Calculated properties

Calculations on a substitutional Rh impurity at the Zr site in orthorhombic ZrSi₂ [Cmcm] with PBEsol on r2SCAN geometries (remark: not checked against measurements) yield a solution energy (against bulk Rh and bulk Zr) of 2.23 eV.
Calculations on an extra W atom in amorphous Ru50Ti50 (relaxed from the largest voids, mean over sites) with PBEsol on r2SCAN geometries (remark: not checked against measurements; a learned potential made the glass) yield a solution energy (against bulk W) of 0.90 eV and a solution energy at the easiest hop's saddle (against bulk W) of 1.99 eV.
Calculations on Cu on Nb's site in NbAl3 [I4/mmm] with PBEsol on r2SCAN geometries (remark: not checked against measurements) yield a solution energy (against bulk Cu and bulk Nb) of 2.24 eV.
Calculations on a substitutional W impurity at the Ti site in orthorhombic TiSi [Pnma] (rich limits set by the pure elements or spontaneous vacancies, ignoring other compounds) with RPBE on r2SCAN geometries (remark: not checked against measurements) yield a solution energy (Ti-rich, W from bulk W) of 1.46 eV and a solution energy (Si-rich, W from bulk W) of -0.02 eV.
Calculations on S trapped at a vacancy of Mo in orthorhombic Mo₂C [Pbcn] (S next to 4 Mo and 2 C, host C displaced off the lattice sites, including the vacancy's formation, S taken from S2 gas, removed Mo referred to the pure element) with PBEsol on rescaled r2SCAN geometries (remark: not checked against measurements) yield a solution energy (without zero-point energy) of 1.84 eV and a solution energy (with zero-point energy from r2SCAN) of 1.87 eV.
With optB86b-vdW on r2SCAN geometries, we obtain for a substitutional vanadium impurity at the Ti site in hexagonal Ti₂AlN [P6₃/mmc] (remark: not checked against measurements) a solution energy (against bulk V and bulk Ti) of 0.82 eV.
Calculations on a single interstitial Ti atom in a-HfAl₂O₅ (charge +4, Fermi level at mid-gap, mean over cells' lowest sites) with r2SCAN meta-GGA (remark: not checked against measurements; a learned potential made the glass; the glass settled further in some cells) yield a solution energy (against bulk Ti) of -3.04 eV and a solution energy (against a free Ti atom) of -7.69 eV.
Calculations on an interstitial Ca in PSG, P/Si = 0.125 (charge +1, Fermi level at mid-gap, mean over cells' lowest sites) with r2SCAN+rVV10 on r2SCAN geometries (remark: not checked against measurements; the glass is a bond-switching model; charge or spin leaves the guest in some cells) yield a solution energy (against bulk Ca) of -1.81 eV and a solution energy (against a free Ca atom) of -4.04 eV.
With RPBE on r2SCAN geometries, we obtain for a single interstitial V atom in a-MoN (relaxed from the largest voids, mean over sites) (remark: not checked against measurements; a learned potential made the glass) a solution energy (against bulk V) of -0.75 eV.
Calculations on Cl trapped at a vacancy in cubic Nb [Im-3m] (Cl next to 5 Nb, including the vacancy's formation, Cl taken from Cl2 gas) with PBEsol on rescaled r2SCAN geometries (remark: not checked against measurements) yield a solution energy (without zero-point energy) of 0.89 eV and a solution energy (with zero-point energy from r2SCAN) of 0.91 eV.
With PBEsol on r2SCAN geometries, we obtain for a substitutional Cu impurity at the Al site in tetragonal Ru₂Al₃ [I4/mmm] (the lowest of the inequivalent sites) (remark: not checked against measurements) a solution energy (against bulk Cu and bulk Al) of 1.66 eV.
Calculations on Rh on B's site in ZrB2 [P6/mmm] (rich limits set by the pure elements or spontaneous vacancies, ignoring other compounds) with optB86b-vdW on r2SCAN geometries (remark: not checked against measurements; may not be converged with the cell's size) yield a solution energy (Zr-rich, Rh from bulk Rh) of 2.65 eV and a solution energy (B-rich, Rh from bulk Rh) of 4.23 eV.
Calculations on one He atom in amorphous Sc2O3 (at one cell's lowest site, centred 2.08 Å from the nearest atom of the undisturbed glass, closest contact He to O 2.51 Å) with PBE0-D3(BJ) on r2SCAN+rVV10 geometries (remark: not checked against measurements; a learned potential made the glass; bonds of the glass change) yield a solution energy (from the free gas, negative if bound) of 0.30 eV.
With PBEsol on r2SCAN geometries, we obtain for a substitutional Bi impurity at the Zr site in cubic ZrN [Fm-3m] (remark: not checked against measurements) a solution energy (against bulk Bi and bulk Zr) of 7.39 eV.
With HSE06 on r2SCAN geometries, we obtain for a single interstitial K atom in a-TeO₂ (charge +1, Fermi level at mid-gap, mean over cells' lowest sites) (remark: not checked against measurements; a learned potential made the glass) a solution energy (against a free K atom) of -2.98 eV.
Calculations on a substitutional Co impurity at the Zr site in cubic ZrC [Fm-3m] (rich limits set by the pure elements or spontaneous vacancies, ignoring other compounds) with RPBE on r2SCAN geometries (remark: not checked against measurements) yield a solution energy (Zr-rich, Co from bulk Co) of 4.46 eV and a solution energy (C-rich, Co from bulk Co) of 3.59 eV.
Calculations on a substitutional Ga impurity at the Nb site in hexagonal NbN [P-6m2] with RPBE on r2SCAN geometries (remark: not checked against measurements) yield a solution energy (against bulk Ga and bulk Nb) of 3.90 eV.
Calculations on an interstitial Ta atom in tetragonal TiAlN₂ [I4₁/amd] (an ordered alloy) with RPBE on r2SCAN geometries (remark: not checked against measurements; it pushes an atom of Al off its site) yield a solution energy (against bulk Ta) of 8.14 eV.
Calculations on an interstitial Cd atom in tetragonal Nb₄N₃ [I4/mmm] with r2SCAN meta-GGA (remark: not checked against measurements) yield a solution energy (against bulk Cd) of 7.24 eV.
Calculations on a substitutional Mg impurity at the Nb site in hexagonal NbB₂ [P6/mmm] with RPBE on r2SCAN geometries (remark: not checked against measurements) yield a solution energy (against bulk Mg and bulk Nb) of 1.00 eV.
With r2SCAN+rVV10 on rescaled r2SCAN geometries, we obtain for B trapped at a vacancy of Si in tetragonal MoSi₂ [I4/mmm] (B next to 5 Si and 5 Mo, including the vacancy's formation, B taken from B2H6 with release of H2, removed Si referred to the pure element) (remark: not checked against measurements; vacancy energies converge slowly with the cell's size in this crystal) a solution energy (without zero-point energy) of 1.70 eV and a solution energy (with zero-point energy from r2SCAN) of 1.31 eV.
Calculations on an interstitial Cl atom in cubic Au [Fm-3m] (most stable site, Cl taken from Cl2 gas) with r2SCAN+rVV10 on rescaled r2SCAN geometries (remark: not checked against measurements; the small cell strains the interstitial, raising its energy) yield a solution energy (without zero-point energy) of 2.98 eV and a solution energy (with zero-point energy from r2SCAN) of 3.01 eV.
Calculations on B trapped at a vacancy of O in tetragonal RuO₂ [P4₂/mnm] (B next to 4 O, including the vacancy's formation, B taken from B2H6 with release of H2, removed O referred to the pure element) with r2SCAN meta-GGA (remark: not checked against measurements; run without spin, though r2SCAN would give the crystal moments) yield a solution energy (without zero-point energy) of 1.91 eV and a solution energy (with zero-point energy) of 1.62 eV.
With r2SCAN+rVV10 on rescaled r2SCAN geometries, we obtain for interstitial C in TaSi2 [P6222] (most stable site, C next to 2 Si and 1 Ta, C taken from diamond) (remark: not checked against measurements) a solution energy (without zero-point energy) of 3.50 eV.
Calculations on an interstitial Sc in porous organosilicate glass (SiCOH) (methyl:Si ratio 2:3) (charge +1, Fermi level at mid-gap, mean over cells' lowest sites) with r2SCAN meta-GGA (remark: not checked against measurements; the glass is a bond-switching model) yield a solution energy (against bulk Sc) of -0.48 eV and a solution energy (against a free Sc atom) of -4.49 eV.
With r2SCAN on r2SCAN+rVV10 geometries, we obtain for one He atom in La₂Si₂O₇ in the amorphous state (at one cell's lowest site, centred 2.72 Å from the nearest atom of the undisturbed glass, closest contact He to O 2.74 Å) (remark: not checked against measurements; a learned potential made the glass) a solution energy (from the free gas, negative if bound) of 0.05 eV.
With optB86b-vdW on r2SCAN geometries, we obtain for a substitutional Sn impurity at the Al site in cubic AuAl₂ [Fm-3m] (rich limits set by the pure elements or spontaneous vacancies, ignoring other compounds) (remark: not checked against measurements) a solution energy (Au-rich, Sn from bulk Sn) of 0.26 eV and a solution energy (Al-rich, Sn from bulk Sn) of 0.92 eV.
Calculations on an extra cobalt atom in organosilicate glass (SiCOH) with one methyl group per three Si (charge +2, Fermi level at mid-gap, mean over cells' lowest sites) with r2SCAN meta-GGA (remark: not checked against measurements; the glass is a bond-switching model) yield a solution energy (against bulk Co) of 4.44 eV and a solution energy (against a free Co atom) of -0.18 eV.
Calculations on one CO molecule in amorphous TiSi2O6 (at one cell's lowest site, centred 2.5 Å from the nearest atom of the undisturbed glass, closest contact C to Ti 2.41 Å) with PBE0-D3(BJ) on r2SCAN+rVV10 geometries (remark: not checked against measurements; a learned potential made the glass; bonds of the glass change; counted from a lower form of the glass) yield a solution energy (from the free gas, negative if bound) of -0.34 eV.
With r2SCAN meta-GGA, we obtain for a substitutional Ti impurity at the Ni site in cubic NiSi₂ [Fm-3m] (rich limits set by the pure elements or spontaneous vacancies, ignoring other compounds) (remark: not checked against measurements) a solution energy (Ni-rich, Ti from bulk Ti) of 1.30 eV and a solution energy (Si-rich, Ti from bulk Ti) of 0.97 eV.
Calculations on a substitutional Rh impurity at the Ti site in tetragonal TiTaN₂ [I4₁/amd] (an ordered alloy) with r2SCAN meta-GGA (remark: not checked against measurements) yield a solution energy (against bulk Rh and bulk Ti) of 4.29 eV.
Calculations on an interstitial O atom in tetragonal Ta₄N₅ [I4/m] (most stable site, O next to 3 Ta and 4 N, O taken from O2 gas) with r2SCAN meta-GGA (remark: not checked against measurements) yield a solution energy (without zero-point energy) of 0.57 eV and a solution energy (with zero-point energy) of 0.64 eV.